| compound | space group | method | result |
|---|---|---|---|
| cesium yttrium fluoride Cs₃YF₆ | I4/mmm | r2SCAN | average Bader charge of Cs 0.92 e; average Bader charge of Y 2.36 e; average Bader charge of F -0.85 e |
| CeYH₂Cl₄ | P-6m2 | r2SCAN+rVV10 | average Bader charge of Ce 1.94 e; average Bader charge of Y 2.10 e; average Bader charge of H -0.60 e; average Bader charge of Cl -0.71 e |
| Ba₂ZrSe₂S₂ | I4/mmm | r2SCAN+rVV10 | average Bader charge of Ba 1.50 e; average Bader charge of Zr 2.15 e; average Bader charge of Se -1.30 e; average Bader charge of S -1.28 e |
| Zr6RhBi | Pm-3 | r2SCAN | average Bader charge of Zr 0.63 e; average Bader charge of Rh -2.29 e; average Bader charge of Bi -1.52 e |
| lithium nickel tin oxide Li₄Ni₃SnO₈ | C2/m | r2SCAN+U | average Bader charge of Li 0.91 e; average Bader charge of Ni 1.37 e; average Bader charge of Sn 2.50 e; average Bader charge of O -1.28 e |
| niobium vanadium germanide Nb₂VGe₂ | P4/mbm | r2SCAN | average Bader charge of Nb 0.84 e; average Bader charge of V 0.73 e; average Bader charge of Ge -1.20 e |
| SrCd(OH)₂Cl₂ | P3m1 | r2SCAN+rVV10 | average Bader charge of Sr 1.61 e; average Bader charge of Cd 1.32 e; average Bader charge of O -1.29 e; average Bader charge of H 0.58 e; average Bader charge of Cl -0.75 e |
| potassium mercury antimonide KHgSb | P6₃/mmc | r2SCAN+rVV10 | average Bader charge of K 0.79 e; average Bader charge of Hg -0.30 e; average Bader charge of Sb -0.49 e |